Crystal & Space group & Case & Theory & Remark & Result \\
\hline
trigonal LaBaP2O8 & P-3m1, no. 164 & - & PBEsol+SOC & - & DOS within ~0.4 eV of E_F 0.782 states/eV per atom \\
tetragonal Ta-Zn compound TaZn8 & I4/mmm, no. 139 & - & r2SCAN meta-GGA & - & ρ_calc 8.726 g/cm3; mean nearest-neighbour (NN) spacing 2.650 Å; a 9.961 Å; cell length c 2.700 Å; average nearest-neighbor distance at the 10-coordinate Zn site 2.701 Å \\
orthorhombic AgCd2GaO4 (silver cadmium gallium oxide) & Ama2, no. 40 & - & r2SCAN meta-GGA & - & ρ_calc 6.443 g/cm3; mean nearest-neighbour (NN) spacing 1.993 Å; a 6.928 Å; b 6.834 Å; cell length c 10.16 Å \\
SrAg3Ga & I4mm & - & r2SCAN meta-GGA & - & DOS within ~0.2 eV of E_F 0.447 states/eV per atom \\
Ca2TiO4 & P4122 & +1% uniaxial strain along [001] & r2SCAN meta-GGA & - & calculated E_gap 3.69 eV \\
RbCuF6 & R-3 & - & DFT (PBEsol) & without LO-TO splitting & highest phonon wavenumber at q = 0 (without LO–TO splitting) 628 1/cm \\
Hf6NiPt & Pm-3 & - & r²SCAN+rVV10 & - & DOS within ~0.2 eV of E_F 1.072 states/eV per atom \\
GaBr2 & Cm & on the lattice of GaI2 & HSE06 hybrid DFT & - & calculated E_g (direct) 4.500 eV; hole effective mass m_h* harmonically averaged over directions 1.748 mₑ \\
TaS2 (tantalum sulfide) & - & freestanding sheet, in-plane uniaxial ε = +2.4%, ⊥ shortest lattice translation, other dimensions kept constant & DFT-LDA & - & DOS within ~0.2 eV of E_F 0.829 states/eV per atom \\
triclinic Ag-In compound Ag5In2 & P-1, no. 2 & - & DFT (PBEsol) & - & atomic volume 18.0 Å^3/atom \\
In3Ga2P2Sb3 & C2 & - & PET-MAD-S 1.6 (machine-learned potential) & - & bulk modulus K 53 GPa \\
Zr2Pt2S7Se & Cm & at 4 GPa & DFT (PBEsol) & - & atomic volume 18.7 Å^3/atom \\
tetragonal W-Mo compound W5Mo & P4/mmm, no. 123 & - & SCAN & - & DOS within ~0.2 eV of E_F 0.455 states/eV per atom \\
ScMnFe2C & P4/mmm & - & PBEsol+DMFT & - & maximum long-time d-shell magnetic moment in the paramagnetic phase 1.410 Bohr magnetons; largest instantaneous d-shell moment m_inst 2.286 Bohr magnetons; quasiparticle mass enhancement factor m*/m_b 2.647 \\
SrPbCu4O6 & C2/m & -3% uniaxial strain along [100] & r2SCAN meta-GGA & - & distance from Sr to its farthest first-shell neighbor 2.660 Å; mean lateral strain ε_lat 1.065 % \\
tetragonal Os-Rh-Cu compound Os2Rh5Cu & I4/mmm, no. 139 & at the lattice parameters of Fe2Rh5Cu & DFT (PBEsol) & - & calculated E_gap 0.00 eV \\
rhombohedral Hg2Cd3Te5 (mercury cadmium telluride) & R3m, no. 160 & +1% (11-20) biaxial strain & PET-OMAD-S (machine-learned potential) & - & atomic volume 34.8 Å^3/atom \\
tetragonal PbHgCuAgS4 & I-4, no. 82 & - & r2SCAN meta-GGA & - & DOS within ~0.2 eV of E_F 0.164 states/eV per atom \\
trigonal BeCaSbH & P3m1, no. 156 & - & SevenNet-0 (machine-learned potential) & - & stiffness matrix element C44 20.67 GPa; Poisson's ratio ν_H in the Hill approximation 0.342; polycrystalline longitudinal sound velocity 4.190 km/s; transverse sound velocity v_t of the polycrystalline aggregate 2.055 km/s; Debye temperature Θ_D from the average sound velocity 264.8 K \\
rhombohedral Cd2Zn5Te7 (cadmium zinc telluride) & R3m, no. 160 & - & bond-order (force field) & - & bulk modulus K 47 GPa \\
Lu2SSe2 & C2/m & C2/m order & r2SCAN meta-GGA & - & hole effective mass m_h* harmonically averaged over directions 0.397 mₑ; energy relative to the Immm ordering -17.43 meV atom⁻¹ \\
Ni2AgSn4 & R-3m & - & optPBE-vdW & - & formation energy from the elements -0.12 eV per atom \\
rhombohedral FrCs2Ag3Sb2 (francium cesium silver antimonide) & R-3m, no. 166 & - & DD-PBE0 & - & calculated E_gap 1.80 eV \\
tetragonal MgLi2SnSe4 (magnesium lithium tin selenide) & I-4, no. 82 & - & r2SCAN meta-GGA & - & m_e* 0.35 mₑ \\
orthorhombic SmAgGe (samarium silver germanide) & Cmc2_1, no. 36 & - & PET-OMat-S (machine-learned potential) & - & formation energy from the elements -0.63 eV per atom \\
monoclinic Cu-In compound Cu2In & C2/m, no. 12 & - & PBEsol+SOC & - & DOS within ~0.2 eV of E_F 0.250 states/eV per atom \\
GeSn2S4Se2 & C2/m & - & PET-MAD-S 1.6+D3(BJ) (machine-learned potential) & - & atomic volume 23.0 Å^3/atom \\
AgScInAl & Pmmm & -0.75% uniaxial strain along [010] & r2SCAN meta-GGA & - & a 4.218 Å; b 4.261 Å; cell length c 4.294 Å; ρ_calc 6.339 g/cm3; mean nearest-neighbour (NN) spacing 2.998 Å; minimum distance from Ag to its nearest neighbors 2.998 Å \\
rhombohedral KIF6 & R-3m, no. 166 & - & DFT (PBEsol) & - & strong-absorption onset (α = 10 μm⁻¹) 3.843 eV; R(589 nm) 7.627 %; optical constant n at 589 nm 1.763; k (589 nm) 0.000; optical constant n at 193 nm 1.875; k (193 nm) 0.807 \\
C18H12N2S2 & P-1 & - & rVV10 & - & lowest q = 0 optical phonon frequency ν_opt (minus sign if imaginary) 44.23 1/cm \\
AgRu2Al3In & Amm2 & +2.4% biaxial strain in the (001) plane & DFT (PBEsol) & - & atomic volume 15.6 Å^3/atom \\
Zn2Al2N2SO & Pm & - & DFT (PBEsol) & - & ρ_calc 4.215 g/cm3; mean nearest-neighbour (NN) spacing 1.933 Å; a 5.466 Å; b 3.239 Å; cell length c 5.806 Å; conventional-cell β 91.96 deg \\